{"formula": "hydroxylated monoclinic HfO2(001), with 7.6 bridging OH per nm²", "case": "reaction O-H* + BCl3 → O-BCl2* + HCl (first ligand exchange), 1.06 nm² cell", "xc": "HSE06-D3(BJ)//r2SCAN+rVV10", "remark": "not checked against measurements", "adsorption energy before reaction (negative if bound) [eV]": -2.18, "reaction energy (from the separated reactants to the separated products) [eV]": -1.77, "reaction energy (from the separated reactants to the adsorbed products, before desorption) [eV]": -2.30, "desorption energy of the gaseous product [eV]": 0.53}
{"formula": "pristine Ir(111)", "case": "ordered monolayer of the thiol C11H25NS (R-SH → RS* + ½ H2, R = 11-aminoundecyl), 3.93 molecules/nm², 1 per cell", "xc": "r2SCAN+rVV10 on rev-vdW-DF2 geometries", "remark": "not checked against measurements; a thicker slab probably binds a little more strongly", "reaction energy per molecule (from the uncoated surface and the gas, negative if favourable) [eV]": -2.92}
{"formula": "diamond cubic Si", "sg": "Fd-3m", "case": "interstitial Be, charge +1, spin 1/2, about D3d symmetry, nucleus: Si with 4 Si at 2.35 to 2.36 Å, 5.92 Å from the atom with the most spin, mean of 2 alike", "xc": "HSE06 hybrid DFT", "remark": "rough, as it's sensitive to the k-mesh; the isotropic part lacks core polarization", "isotropic ²⁹Si hyperfine coupling a [MHz]": -5.75, "axial ²⁹Si hyperfine coupling b (A∥ = a + 2b) [MHz]": -0.63}
{"formula": "alpha-aluminum oxide", "case": "Mg–F complex (Mg_Al–F_O), charge -1, spin 1/2, about C1 symmetry, nucleus: Mg with 1 F at 1.94 Å and 5 O at 1.95 to 2.16 Å, part of the defect, 3.49 Å from the atom with the most spin", "xc": "DD-PBE0 on HSE06 geometries", "remark": "this charge is never the stable one; the isotropic part lacks core polarization", "isotropic ²⁵Mg hyperfine coupling a [MHz]": -10.9, "axial ²⁵Mg hyperfine coupling b (A∥ = a + 2b) [MHz]": -0.86}
{"formula": "bare Mo(110) surface", "case": "band of the antisymmetric Mo-N stretch of NH bonded to three Mo (the lower in wavenumber of 2 such; one mode per cell) at the reacting site after the step NH2* → NH* + H* (earlier: NH2 is adsorbed alone), 1.1 nm² per periodic cell", "xc": "DFT (PBEsol)", "remark": "not checked against measurements; the product may have lower forms", "infrared intensity (per cell, field normal to the surface) [km/mol]": 0.0}
{"formula": "Al₂O₃/GaN(0001) with F_N near the interface", "case": "in the GaN, 0.4 Å away from interface 1 with Al₂O₃, gallium face (0001)", "xc": "HSE06 hybrid DFT", "remark": "one site in one model; a metastable level; includes a wider rearrangement of the stack; this method missed its lab check", "transition level above valence band of GaN (+1/0) [eV]": 1.80, "transition level above valence band of GaN (-1/-2) [eV]": 3.00}
{"formula": "amorphous InGaO_x (In/Ga = 1/5)", "case": "O atom (bonded to 3 Ga; 3.21 Å from the defect) at an O vacancy holding one H (charge +1; as H on metal; the missing O was bonded to 1 In and 2 Ga; nearest metals Ga at 1.7 Å, In at 2.1 Å, Ga at 2.3 Å, Ga at 3.2 Å and Ga at 3.4 Å)", "xc": "r2SCAN meta-GGA", "remark": "such values missed their lab check; a learned potential made the glass", "quadrupole coupling C_Q of ¹⁷O [MHz]": 4.70, "field-gradient asymmetry η": 0.55}
{"formula": "beta-Si3N4", "sg": "P63/m", "case": "Hf on Si's site, charge -2, no free-carrier scattering, averaged over directions", "xc": "PBEsol (partly with r2SCAN force constants) + T-matrix and Boltzmann transport", "remark": "the same calculation in r2SCAN missed its lab check on dopants that give free carriers; the defect's scattering is probably a little low; rough, as it's largely extrapolated to long waves; this method makes the pure crystal's conductivity far too high", "lattice thermal conductivity at 300 K (1e21 defects/cm³) [W/(m K)]": 12.7}
{"formula": "W_2/Si₀.₅Ge₀.₅(100)-p(2×2), bare, buckled dimers", "case": "lowest energy found, reactions with the surface allowed", "xc": "HSE06+D3(BJ)//r2SCAN+rVV10", "remark": "the same calculation in r2SCAN+rVV10 missed its lab check; may include a change of the surface itself; it reacts with the surface, and a lower structure may well be missing", "binding energy per atom against isolated adatoms (positive if bound) [eV]": 0.55}
{"formula": "CO adsorbed on graphite(0001)", "case": "molecular adsorption, coverage 0.77 nm⁻²", "xc": "r2SCAN+rVV10", "deformation energy of the surface [eV]": 0.00, "deformation energy of the adsorbate [eV]": 0.00, "interaction energy of the deformed adsorbate and surface [eV]": -0.14, "nonlocal dispersion term of the adsorption energy [eV]": -0.09, "zero-point energy change on adsorption [eV]": 0.01, "highest harmonic wavenumber of the adsorbate [cm-1]": 2182}
{"formula": "amorphous In-Ga-Zn oxide (In:Ga:Zn = 5:1:6)", "case": "O atom (neighbours Ga at 1.92 Å (which has 5 O), Zn at 1.96 Å (4 O), In at 2.09 Å (4 O); 2.94 Å from the defect) at an O vacancy with one H 3.5 Å away (charge 0; as H on metal; the missing O was bonded to 3 In; the metals nearest to the vacant site are In at 2.0 Å, In at 2.3 Å, In at 2.5 Å, In at 2.8 Å and Zn at 3.4 Å)", "xc": "HSE06 on r2SCAN geometries", "remark": "a learned potential made the glass; it may ionize in a larger cell; this form is never the stable one in HSE06", "net s spin on the atom (in its PAW sphere) [electrons]": 0.004, "net p spin on the atom (in its PAW sphere) [electrons]": 0.043}
{"formula": "bixbyite dysprosium(III) oxide", "case": "dysprosium-site gold, 24d Wyckoff site, 6-fold oxygen coordination, average distance 2.28 Å, chemical potentials equal to those of the pure elements", "xc": "HSE06 hybrid DFT", "remark": "the guest's 4f shell is frozen; not checked against measurements", "formation energy with Fermi level in mid gap [eV]": 10.20, "most stable charge with Fermi level in mid gap [e]": 0.00, "formation energy with Fermi level at valence band top (charge +2) [eV]": 7.95, "formation energy with Fermi level at valence band top (charge 0) [eV]": 10.20, "formation energy with Fermi level at valence band top (charge -2) [eV]": 15.78, "formation energy with Fermi level at valence band top (charge -4) [eV]": 26.24}
{"formula": "molybdenum monocarbide", "sg": "P6̄m2", "case": "one extra Rh atom, having replaced one C by kick-out, that C pushed off its site", "xc": "r2SCAN meta-GGA", "Bader charge of Rh [e]": -0.39, "magnetic moment of Rh [μB]": 0, "relaxation volume [Å³]": 18.3, "shortest Rh-C distance [Å]": 2.03, "shortest Rh-Mo distance [Å]": 2.27}
{"formula": "β-gallium(III) oxide", "case": "Ga vacancy, octahedral Ga site, -3 charge state", "xc": "PBEsol (partly with r2SCAN force constants) + T-matrix", "remark": "not checked against measurements; the defect's scattering is probably a little low; a charged defect's resonance can depend on the cell's size; a lower structure may have been missed; this charge state may not be the stable one", "lowest resonant phonon-scattering frequency (sharp or broad, from the scattering phase shifts) [THz]": 3.0}
{"formula": "α-cristobalite SiO2(101) with 4.9 single silanols per nm²", "case": "band of the Si-O stretch of O bonded to Hf and Si (mixed with the Hf-O stretch of O bonded to Hf and Si; one mode per cell) at the reacting site after the step O-HfI3* + H → O-HfI2* + HI (earlier: HfI4 binds at O-H and loses I as HI), 1.6 nm² cell", "xc": "rev-vdW-DF2", "remark": "such values missed their lab check in r2SCAN+rVV10; the product may have lower forms", "harmonic wavenumber [cm-1]": 992}
{"formula": "the reaction N2H4* → 2 NH2* on Rh(211) precovered with 1.7 acac per nm²", "case": "1.78 nm² cell, acac: acetylacetonate", "xc": "harmonic transition-state theory on RPBE//rev-vdW-DF2", "remark": "any barrier to entering the layer is left out", "log10 of the reaction probability per collision from the gas (300 °C, if the layer doesn't block it)": 0.0}
{"formula": "a-In–Ga–Zn–O with cation ratio In:Ga:Zn = 1:4:1", "case": "Zn atom (with a share of the trapped electrons; neighbours O at 1.96, 1.99 and 2.04 Å; nearest metal Ga at 2.39 Å; 4.61 Å from the defect) at an O vacancy holding one H (charge -1; as H on metal; the missing O was bonded to 1 In, 1 Ga and 2 Zn; nearest metals Zn at 1.9 Å, Zn at 2.0 Å, Ga at 2.2 Å, In at 2.2 Å and Ga at 3.4 Å)", "xc": "LAK on r2SCAN geometries", "remark": "such values missed their lab check; a learned potential made the glass; metals trap two of the electrons, and in HSE06 such forms are almost never as stable as charge +1; includes a lasting rearrangement of the glass", "quadrupole coupling C_Q of ⁶⁷Zn [MHz]": 12.3, "field-gradient asymmetry η": 0.48}
{"formula": "nickel monosilicide", "sg": "Pnma", "case": "randomly distributed substitutional Ga on Si sites, concentration 6% on the silicon sublattice, 3.1 per 100 sites overall", "xc": "DFT (PBEsol)", "root-mean-square displacement of the atoms from their lattice sites [Å]": 0.04, "largest principal strain against the perfect crystal at equal volume (in any cell, uncertain by up to 2 points) [%]": 0.9}
{"formula": "N_O with added F near the a-Al₂O₃/a-InGaZnO₄ interface", "case": "a-InGaZnO₄ side of interface 1, d = 0.2 Å", "xc": "HSE06 hybrid DFT", "remark": "one site in one model; one charge is only metastable; the glass itself may hold the carrier; includes a wider rearrangement of the stack; an unsure charge correction; its depth differs with its charge; this method missed its lab check", "transition level above valence band of amorphous InGaZnO4 (+5/+4) [eV]": -0.01}
{"formula": "4H-SiC", "sg": "P63mc", "case": "Mg on Si's site next to interstitial H, in its lowest form at each charge", "xc": "HSE06 hybrid DFT", "remark": "not checked against measurements", "change in formation energy at a hydrostatic volume change of -1.5% (charge -1, Fermi level at the valence band top) [meV]": 218, "change in formation energy at a hydrostatic volume change of +1.5% (charge -1, Fermi level at the valence band top) [meV]": -220, "change in formation energy at -2% biaxial strain in the (001) plane (charge -1, Fermi level at the valence band top) [meV]": 496, "change in formation energy at +2% biaxial strain in the (001) plane (charge -1, Fermi level at the valence band top) [meV]": -675, "change in formation energy at -1% strain under uniaxial stress along [100] in the most favourable orientation (charge -1, Fermi level at the valence band top) [meV]": 40, "change in formation energy at +1% strain under uniaxial stress along [100] in the most favourable orientation (charge -1, Fermi level at the valence band top) [meV]": -163}
{"formula": "regular Al–O bond near the interface between amorphous Si₃N₄ and amorphous Al₂O₃ on top of it", "case": "1.1 Å into the amorphous Al2O3 from interface 1, total charge 0, reaction: Al-O + H2 → Al-H + H-O", "xc": "r2SCAN+rVV10 + transition-state theory with a kT/h prefactor", "remark": "one path at one site in one model; not checked against measurements", "log10 of the zero-point-corrected forward rate per second (at 125 °C)": -7.3, "log10 of the zero-point-corrected forward rate per second (at 400 °C)": 1.2, "log10 of the zero-point-corrected reverse rate per second (at 125 °C)": 7.8, "log10 of the zero-point-corrected reverse rate per second (at 400 °C)": 10.1}
{"formula": "elementary step Ru(CO)₄* → Ru(CO)₃* + CO* over Ru(0001) in the presence of 7.9 preadsorbed NH species per nm²", "case": "slab cell with a surface area of 1.02 nm²", "xc": "optB88-vdW//rev-vdW-DF2", "remark": "the same calculation in rev-vdW-DF2 missed its lab check on clean surfaces' barriers; the layer rearranges into a higher form than its reference, and a lower one may exist; the clean surface's value is doubtful; the top lies below the separated reactants or products", "energy of the transition state less that on the clean surface, both relative to the gas [eV]": 0.56}
{"formula": "amorphous InZnO_x (In/Zn = 1/5)", "case": "O atom (neighbours Zn at 2.07 Å (which has 3 O), Zn at 2.11 Å (5 O), Zn at 2.11 Å (4 O), Zn at 2.14 Å (4 O), In at 2.24 Å (6 O); 2.58 Å from the defect) at an O vacancy (charge 0; the missing O was bonded to 4 Zn; nearest metals Zn at 1.7 Å, Zn at 1.7 Å, Zn at 1.8 Å, Zn at 2.4 Å and Zn at 3.2 Å)", "xc": "r2SCAN ΔSCF", "remark": "not checked against measurements; a learned potential made the glass", "core-level O 1s binding-energy shift (relative to its element's mean in the defect-free film) [eV]": -0.17}
{"formula": "wurtzite aluminum nitride", "case": "vacancy–Si complex (V_N–Si_Al), charge -1, spin 1/2, about Cs symmetry, nucleus: Al with 4 N at 1.89 to 1.91 Å, 3.33 Å from the atom with the most spin, mean of 2 alike", "xc": "PBEsol on HSE06 geometries", "remark": "the isotropic part lacks core polarization", "isotropic ²⁷Al hyperfine coupling a [MHz]": 20.5, "axial ²⁷Al hyperfine coupling b (A∥ = a + 2b) [MHz]": 1.14}